First-principles data

formula; symmetry; system; theory; integrated spin density summed over all Li sites [electrons]; integrated spin density summed over all Mg sites [electrons]; integrated spin density summed over all O sites [electrons]
MgO; Fm-3m; Li on Mg's site next to a vacancy of O, charge 0, spin 1/2, about C4v symmetry; DD-PBE0 on HSE06 geometries; 0.08; 0.69; 0.23